DFT results

additional O atom in a-Ti42C17N41, mean over cells, most stable site half filled in equilibrium with ideal triplet O2 gas | r²SCAN (remark: not checked against measurements; a most stable site has a host atom moved to another place, and a lower one may have been missed; a cell of the glass isn't fully settled; a learned potential made the glass) | log10 of the gas pressure in bar (25 °C) -130.0 | log10 of the gas pressure in bar (100 °C) -102.0 | log10 of the gas pressure in bar (400 °C) -52.4
an extra F atom in amorphous Ti42Si8N50, mean over cells, most stable site half filled in equilibrium with ideal F2 gas | RPBE on rescaled r2SCAN geometries (remark: not checked against measurements; a most stable site has a host atom moved to another place, and a lower one may have been missed; a learned potential made the glass) | log10 of the gas pressure in bar (25 °C) -132.3 | log10 of the gas pressure in bar (100 °C) -104.0 | log10 of the gas pressure in bar (400 °C) -54.0